First-principles data

## YSc2InN4 in #119, neutral Vac_In, (001)-oriented, in-plane biaxial strain of -0.75%, supercell size 40 atoms
PBEsol results
average outward displacement of the defect's nearest neighbors: 0.120 angstrom
maximum atomic displacement in the host lattice: 0.132 angstrom